First-principles data

- Cs3K3MnCl8 in R-3m: r2SCAN+U+rVV10 absolute value of the nuclear quadrupole coupling constant of potassium 2.48 MHz, highest pure quadrupole resonance frequency of potassium 1.27 MHz, principal EFG component Vzz at the Mn site 0.35 ×10²¹ V/m², asymmetry parameter of the electric field gradient at Mn 0.00, absolute value of the nuclear quadrupole coupling constant of manganese 2.76 MHz, highest pure quadrupole resonance frequency of manganese 0.829 MHz
- MgZnMn4S8 in C2/m, No. 12: r2SCAN meta-GGA absolute value of the nuclear quadrupole coupling constant of zinc 2.88 MHz, highest pure quadrupole resonance frequency of zinc 0.864 MHz
- Ca2AlSi2 in Immm: r2SCAN meta-GGA absolute value of the nuclear quadrupole coupling constant of aluminum 2.73 MHz, highest pure quadrupole resonance frequency of aluminum 0.799 MHz, principal EFG component Vzz at the Si site -3.09 ×10²¹ V/m², asymmetry parameter of the electric field gradient at Si 0.80
- Ta2Mn3Ge in P63/mmc, No. 194: r2SCAN meta-GGA absolute value of the nuclear quadrupole coupling constant of manganese 29.4 MHz, highest pure quadrupole resonance frequency of manganese 7.94 MHz, principal EFG component Vzz at the Ge site -8.75 ×10²¹ V/m², asymmetry parameter of the electric field gradient at Ge 0.00, absolute value of the nuclear quadrupole coupling constant of germanium 41.5 MHz, highest pure quadrupole resonance frequency of germanium 6.91 MHz
- Co2NiGa8 in Cmmm, No. 65: r2SCAN meta-GGA absolute value of the nuclear quadrupole coupling constant of nickel 13.5 MHz, highest pure quadrupole resonance frequency of nickel 7.52 MHz
- monoclinic ilvaite CaFe3Si2O8(OH): r2SCAN+U absolute value of the nuclear quadrupole coupling constant of hydrogen 0.217 MHz, highest pure quadrupole resonance frequency of hydrogen 0.163 MHz
- CsSc2Br6 in C2/m: r2SCAN+rVV10 absolute value of the nuclear quadrupole coupling constant of scandium 11.4 MHz, highest pure quadrupole resonance frequency of scandium 2.42 MHz
- Li2MnZr6Cl15 in I4/mmm: r2SCAN meta-GGA absolute value of the nuclear quadrupole coupling constant of manganese 0.997 MHz, highest pure quadrupole resonance frequency of manganese 0.299 MHz
- TaVPd4 in Pmmm, No. 47: r2SCAN meta-GGA absolute value of the nuclear quadrupole coupling constant of vanadium 2.76 MHz, highest pure quadrupole resonance frequency of vanadium 0.558 MHz
- RbNaPa2S5 in I4/mcm, No. 140: r2SCAN+rVV10 absolute value of the nuclear quadrupole coupling constant of sodium 4.02 MHz, highest pure quadrupole resonance frequency of sodium 2.01 MHz
- Li4MgPt2Al in P-4m2, No. 115: r2SCAN meta-GGA absolute value of the nuclear quadrupole coupling constant of aluminum 0.802 MHz, highest pure quadrupole resonance frequency of aluminum 0.241 MHz
- NbCoAs in Pnma: r2SCAN meta-GGA absolute value of the nuclear quadrupole coupling constant of cobalt 14.4 MHz, highest pure quadrupole resonance frequency of cobalt 2.98 MHz, principal EFG component Vzz at the As site 3.76 ×10²¹ V/m², asymmetry parameter of the electric field gradient at As 0.12, absolute value of the nuclear quadrupole coupling constant of arsenic 28.3 MHz, highest pure quadrupole resonance frequency of arsenic 14.2 MHz
- Pr5As2O10Cl in C2/m, No. 12: r2SCAN meta-GGA absolute value of the nuclear quadrupole coupling constant of chlorine 7.42 MHz, highest pure quadrupole resonance frequency of chlorine 4.21 MHz
- Cs2SrPbSb2 in Ibam, No. 72: r2SCAN+rVV10 absolute value of the nuclear quadrupole coupling constant of antimony 233 MHz, highest pure quadrupole resonance frequency of antimony 62.1 MHz
- ScAlGe2 in I4/mmm, No. 139: r2SCAN meta-GGA absolute value of the nuclear quadrupole coupling constant of aluminum 0.510 MHz, highest pure quadrupole resonance frequency of aluminum 0.153 MHz
- La2Pd4InGa in P-3m1, No. 164: r2SCAN meta-GGA absolute value of the nuclear quadrupole coupling constant of indium 339 MHz, highest pure quadrupole resonance frequency of indium 56.5 MHz, principal EFG component Vzz at the Ga site 10.2 ×10²¹ V/m², asymmetry parameter of the electric field gradient at Ga 0.00, absolute value of the nuclear quadrupole coupling constant of gallium 42.2 MHz, highest pure quadrupole resonance frequency of gallium 21.1 MHz
- Cu2InGaSe4 in I-42m, No. 121: r2SCAN meta-GGA absolute value of the nuclear quadrupole coupling constant of indium 46.6 MHz, highest pure quadrupole resonance frequency of indium 7.77 MHz, principal EFG component Vzz at the Ga site -0.62 ×10²¹ V/m², asymmetry parameter of the electric field gradient at Ga 0.00, absolute value of the nuclear quadrupole coupling constant of gallium 2.57 MHz, highest pure quadrupole resonance frequency of gallium 1.29 MHz
- Fe2NiRuP2 in Pmc21, No. 26: r2SCAN meta-GGA absolute value of the nuclear quadrupole coupling constant of ruthenium 25.9 MHz, highest pure quadrupole resonance frequency of ruthenium 7.15 MHz
- Ti2MoCo in P4/mmm: r2SCAN meta-GGA absolute value of the nuclear quadrupole coupling constant of molybdenum 2.42 MHz, highest pure quadrupole resonance frequency of molybdenum 0.726 MHz, principal EFG component Vzz at the Co site 4.47 ×10²¹ V/m², asymmetry parameter of the electric field gradient at Co 0.00, absolute value of the nuclear quadrupole coupling constant of cobalt 45.4 MHz, highest pure quadrupole resonance frequency of cobalt 9.74 MHz
- HfGe in Pnma: r2SCAN meta-GGA absolute value of the nuclear quadrupole coupling constant of germanium 30.4 MHz, highest pure quadrupole resonance frequency of germanium 4.75 MHz
- CaMgSc4S8 in R3m: r2SCAN meta-GGA absolute value of the nuclear quadrupole coupling constant of magnesium 0.652 MHz, highest pure quadrupole resonance frequency of magnesium 0.195 MHz
- Ca4Rh7Sb6 in Im-3m, No. 229: r2SCAN meta-GGA absolute value of the nuclear quadrupole coupling constant of antimony 89.6 MHz, highest pure quadrupole resonance frequency of antimony 26.9 MHz
- RbZnIn2Br5 in I4/mcm, No. 140: r2SCAN+rVV10 absolute value of the nuclear quadrupole coupling constant of zinc 3.84 MHz, highest pure quadrupole resonance frequency of zinc 1.15 MHz, principal EFG component Vzz at the In site -4.00 ×10²¹ V/m², asymmetry parameter of the electric field gradient at In 0.57, absolute value of the nuclear quadrupole coupling constant of indium 74.7 MHz, highest pure quadrupole resonance frequency of indium 12.1 MHz
- Ti3GeN2 in P63/mmc: r2SCAN meta-GGA absolute value of the nuclear quadrupole coupling constant of nitrogen 0.057 MHz, highest pure quadrupole resonance frequency of nitrogen 0.042 MHz
- SrAg3Ge in P4/nmm, No. 129: r2SCAN meta-GGA absolute value of the nuclear quadrupole coupling constant of germanium 21.7 MHz, highest pure quadrupole resonance frequency of germanium 3.62 MHz
- Ba3CaSb2O9 in C2/c: r2SCAN meta-GGA absolute value of the nuclear quadrupole coupling constant of antimony 38.4 MHz, highest pure quadrupole resonance frequency of antimony 10.8 MHz
- TlCdGaF6 in Imma, No. 74: r2SCAN meta-GGA absolute value of the nuclear quadrupole coupling constant of gallium 22.4 MHz, highest pure quadrupole resonance frequency of gallium 11.2 MHz
- C17H19ClN2Ti in P-1: r2SCAN+rVV10 absolute value of the nuclear quadrupole coupling constant of chlorine 13.5 MHz, highest pure quadrupole resonance frequency of chlorine 7.39 MHz
- MgNi3Rh3P4 in P-6m2, No. 187: r2SCAN meta-GGA absolute value of the nuclear quadrupole coupling constant of nickel 4.00 MHz, highest pure quadrupole resonance frequency of nickel 2.00 MHz, principal EFG component Vzz at the Rh site 2.57 ×10²¹ V/m², asymmetry parameter of the electric field gradient at Rh 0.63
- CuMnRhO6 in C2/c, No. 15: r2SCAN+U absolute value of the nuclear quadrupole coupling constant of manganese 17.1 MHz, highest pure quadrupole resonance frequency of manganese 5.12 MHz, principal EFG component Vzz at the Rh site 2.87 ×10²¹ V/m², asymmetry parameter of the electric field gradient at Rh 0.62
- Na3Ca2MoO6 in C2/m, No. 12: r2SCAN+U absolute value of the nuclear quadrupole coupling constant of molybdenum 2.46 MHz, highest pure quadrupole resonance frequency of molybdenum 0.737 MHz
- KTa(PO4)2 in P-3, No. 147: r2SCAN meta-GGA absolute value of the nuclear quadrupole coupling constant of tantalum 131 MHz, highest pure quadrupole resonance frequency of tantalum 28.0 MHz, principal EFG component Vzz at the P site -5.80 ×10²¹ V/m², asymmetry parameter of the electric field gradient at P 0.00